Calculated properties

Crystal; Symmetry; System; Method; Remark; Result
tetragonal Al4CoPt2; P4/mmm; -; GGA-PBEsol; -; mean atomic volume 14.7 Å³/atom
UNi5Al2; I4/mmm; -; HISS; -; calculated bandgap energy 0.00 eV
orthorhombic CuHf2PdTi2; Cmmm; (001) plane strained biaxially by -3.6%; r²SCAN; -; "N(E) within ~0.2 eV of E_F 0.624 states/eV per atom; strain-induced change in total energy 26.89 meV atom⁻¹; direction-averaged in-plane stress σ_ip (positive for tension) -7.170 GPa"
SeSnTe; -; sheet; PET-OMAD-S (machine-learned potential); doubtful: it includes the strain energy of another functional's geometry; E_f -0.18 eV per atom